First-principles data

PBE0@PBE run on monoclinic Ga3 Se2 Te1 (space group Cm, #8), two-dimensional (2D) nanosheet, number of layers: 2 finished: calculated band gap = 2.54 eV
DFT (r2SCAN) run on rhombohedral C2 Nb1 Sc1 (space group R-3m, #166) (remark: without LO-TO splitting) finished: highest zone-center phonon = 705 cm⁻¹
DFT-PBE run on t-ZrO2 (remark: doubtful: it includes the strain energy of another functional's geometry) finished: formation energy = -3.44 eV per atom; vs measured: ZrO2 (baddeleyite, P21/c): formation enthalpy -1100.6 kJ/mol (298 K)
DFT-PBE run on monoclinic As1 Ga10 P8 Sb1 (space group Pm, #6) finished: energy of mixing from Ga5P4As and Ga5P4Sb in the R3m structure = 1.415 meV/atom